Computed values

HSE run on Pt2GaSi (space group P21/m), (001) surface, 18.7 Å film finished: electron work function = 4.10 eV
MS-B86bl run on ZrPtSi₂ (space group Cmcm), (001) surface, 9.8 Å thick film finished: electron work function = 4.30 eV
r²SCAN+D3(BJ) run on ZrIn₂Al (space group I4/mmm), (100) surface, 4.1 Å thick film finished: electron work function = 4.02 eV
HSE run on SrIrNiSb₂, (100)-cut slab, film thickness ~11 Å, plane indexed on the ordered lattice finished: electron work function = 4.07 eV
r²SCAN+rVV10 run on HfCu₂ (space group P6/mmm), (11-20) surface, 8.4 Å thick film finished: electron work function = 4.36 eV
r²SCAN run on NbGa (space group I4₁/amd), (001) surface, 9.8 Å thick film (remark: doubtful) finished: electron work function = 4.05 eV
HSE run on LaPd₂GeSb (space group P4/nmm), (110) surface, 6.7 Å thick film finished: electron work function = 4.07 eV
HISS run on Ba2MgAu (space group R3m), (11-20) surface, 9.5 Å film finished: electron work function = 2.70 eV
r²SCAN run on SrRh2SiAs (space group I4mm), (100) surface, 8.2 Å film finished: electron work function = 3.94 eV
BEEF-vdW run on ScFeIrRh (space group F-43m), (110) surface, 8.7 Å thick film finished: electron work function = 4.43 eV
MS1 run on BaMg₃Ga₂ (space group C2/m), (100) surface, 7.7 Å thick film finished: electron work function = 3.11 eV
r²SCAN+D4 run on La₅GaSe₄ (space group I4/m), (100) surface, 4.8 Å thick film finished: electron work function = 2.62 eV
GGA-PBEsol run on Sc₅Pt₄Sn (space group P4/mmm), (101) surface, 12.8 Å thick film finished: electron work function = 4.01 eV
r²SCAN+rVV10+SOC run on ZrAu2Ga (space group Fm-3m), (110) surface, 7.0 Å film finished: electron work function = 4.53 eV
HISS run on MgLaPd (space group P-62m), (10-10) surface, 19.8 Å film finished: electron work function = 2.75 eV
HSE run on LaRuSn3 (space group I4mm), (100) surface, 9.5 Å film finished: electron work function = 4.19 eV